We ran GGA-PBEsol on K<sub>6</sub>H<sub>4</sub>ClF in C2/m and found that its enthalpy of formation is -0.91 eV per atom.
We ran SevenNet-0 (machine-learned potential) on PdGaO<sub>2</sub> in R-3m and found that its enthalpy of formation is -1.23 eV per atom.
When MgBeSi<sub>2</sub>As<sub>2</sub>P<sub>2</sub> in C2 is calculated with HSE, the enthalpy of formation is -0.36 eV per atom.
We ran LDA on Y<sub>6</sub>CSe<sub>3</sub>S<sub>2</sub> in C2/m (remark: doubtful: it includes the strain energy of another functional's geometry) and found that its enthalpy of formation is -1.93 eV per atom.
We ran PET-MAD-S 1.6 (machine-learned potential) on a 2D slab of Ta<sub>2</sub>S in P4/nmm (1 layer) (remark: doubtful: it includes the strain energy of another functional's geometry) and found that its enthalpy of formation is -0.70 eV per atom.
When Mg3AlSc2Cd2 in Immm is calculated with LDA (remark: doubtful: it includes the strain energy of another functional's geometry), the enthalpy of formation is -0.25 eV per atom.
We ran PET-OMat-S (machine-learned potential) on Nb<sub>3</sub>CoSb in P2<sub>1</sub>/m and found that its enthalpy of formation is -0.13 eV per atom.
We ran r2SCAN+D3(BJ) on Zr<sub>2</sub>IClBr<sub>4</sub> in Amm2 and found that its enthalpy of formation is -1.78 eV per atom.
We ran rev-vdW-DF2 on Hf<sub>2</sub>TiSnS<sub>4</sub>Se<sub>4</sub> in C2/m and found that its enthalpy of formation is -1.16 eV per atom.
We ran PET-OMat-S (machine-learned potential) on Fe<sub>3</sub>CoN<sub>4</sub> in P-43m and found that its enthalpy of formation is -0.16 eV per atom.
We ran mBEEF on GaTaO4 in Pbcn (remark: doubtful: it includes the strain energy of another functional's geometry) and found that its enthalpy of formation is -2.61 eV per atom.
When YTiCu<sub>2</sub>Pd<sub>4</sub> in Pmm2 is calculated with HSE, the enthalpy of formation is -0.65 eV per atom.
When Mg<sub>4</sub>NiAu<sub>2</sub> in R-3m is calculated with PET-OMat-S (machine-learned potential), the enthalpy of formation is -0.43 eV per atom.
When AgNCO in R-3 is calculated with r2SCAN+D3(BJ)-ATM, the enthalpy of formation is 0.34 eV per atom.
When a 2D slab of TaMoS<sub>3</sub>Te in P2/m (1 layer) is calculated with HSE (remark: doubtful: it includes the strain energy of another functional's geometry), the enthalpy of formation is -0.85 eV per atom.
When La<sub>2</sub>CoAg in P2<sub>1</sub>/m is calculated with r²SCAN, the enthalpy of formation is -0.10 eV per atom.
When TaMn<sub>3</sub>Ni<sub>12</sub> in P4/mmm is calculated with AM05 (remark: doubtful: it includes the strain energy of another functional's geometry), the enthalpy of formation is -0.14 eV per atom.
When TiWO<sub>5</sub> in Pmm2 is calculated with r²SCAN, the enthalpy of formation is -2.61 eV per atom.
We ran PET-OMat-S (machine-learned potential) on Y<sub>8</sub>IrZn<sub>2</sub> in C2/m and found that its enthalpy of formation is -0.30 eV per atom.
We ran BEEF-vdW on Hf<sub>2</sub>PtS<sub>4</sub>Se<sub>2</sub> in P3m1 and found that its enthalpy of formation is -1.16 eV per atom.
When La<sub>4</sub>Fe<sub>2</sub>AlGaC<sub>2</sub> in I4/mmm is calculated with MACE-MPA-0 (machine-learned potential), the enthalpy of formation is -0.28 eV per atom.
Measurements on In2O3 (Ia-3) find a formation enthalpy of -926 kJ/mol (bixbyite). When bixbyite In<sub>2</sub>O<sub>3</sub> is calculated with TM (remark: doubtful: it includes the strain energy of another functional's geometry), the enthalpy of formation is -1.75 eV per atom.
We ran HSE on Y4Co4Ga in C2/m (remark: doubtful: it includes the strain energy of another functional's geometry) and found that its enthalpy of formation is 0.02 eV per atom.
When Li2CdSiTe4 in I-42m is calculated with r²SCAN, the enthalpy of formation is -0.63 eV per atom.
We ran BLYP on Sc<sub>2</sub>In<sub>2</sub>GaN<sub>5</sub> in C2/m (remark: doubtful: it includes the strain energy of another functional's geometry) and found that its enthalpy of formation is -0.66 eV per atom.
When SnAsSe<sub>3</sub> in P6<sub>3</sub>mc is calculated with MACE-MPA-0 (machine-learned potential) (remark: doubtful: it includes the strain energy of another functional's geometry), the enthalpy of formation is -0.23 eV per atom.
We ran HSE on Ba<sub>3</sub>GeO in Pnma and found that its enthalpy of formation is -1.39 eV per atom.
When TaMoSe<sub>3</sub>Te in Pmm2 is calculated with r²SCAN (remark: doubtful: it includes the strain energy of another functional's geometry), the enthalpy of formation is -0.68 eV per atom.
We ran OFR2 on Pt<sub>3</sub>Sb<sub>2</sub> in Ibam (remark: doubtful: it includes the strain energy of another functional's geometry) and found that its enthalpy of formation is -0.35 eV per atom.
We ran GGA-PBEsol on Ba<sub>3</sub>Zn<sub>2</sub>Sn<sub>2</sub>Pb<sub>2</sub> in Cm and found that its enthalpy of formation is -0.51 eV per atom.
We ran PET-OMat-S (machine-learned potential) on Hf<sub>2</sub>Zr<sub>3</sub>Ti<sub>5</sub>Zn<sub>10</sub> in I4mm and found that its enthalpy of formation is -0.22 eV per atom.
When LaPdAuSn2 in P21/m is calculated with r²SCAN, the enthalpy of formation is -0.79 eV per atom.